First-principles data

## the product complex of the gas-phase reaction CoCp2 + SiCl(OSiH3)3 → CoCpCl + Si(OSiH3)3(cyclo[CHCHCHCHCH]), doublet; second reactant: a molecular model of a chloride; surface modeled: silica
ωB97X-D3(BJ) results
Co-C bond length (bond that breaks during the reaction): 2.15 angstrom
Mayer bond order of the Co–C bond broken in the reaction: 0.92
Si-Cl bond length (bond that breaks during the reaction): 3.26 angstrom
Mayer bond order of the Si–Cl bond broken in the reaction: 0.09
Co-Cl internuclear distance for the bond formed in going from reactants to products: 2.18 angstrom
Mayer bond order of the Co–Cl bond formed in the reaction: 0.79

## Co(CH$_2$CHCH$_2$)(CO)$_3$ + BCl$_3$ → CoCl(CO)$_3$ + BCl$_2$CH$_2$CHCH$_2$ ligand-exchange transition state in the gas phase, step 2 of the 2-step singlet mechanism
ωB97X-V results
Co-C bond length (bond that breaks during the reaction): 2.10 angstrom
Mayer bond order of the Co–C bond broken in the reaction: 1.10
B-Cl bond length (bond that breaks during the reaction): 3.74 angstrom
Mayer bond order of the B–Cl bond broken in the reaction: 0.03
Co-Cl internuclear distance for the bond formed in going from reactants to products: 2.26 angstrom
Mayer bond order of the Co–Cl bond formed in the reaction: 0.88